LaSc3N2O3 [#8] was studied in HSE06, where its mean distance from La to its 3 nearest neighbours equals 2.341 Å and its mean distance from Sc to its 3 nearest neighbours equals 2.108 Å.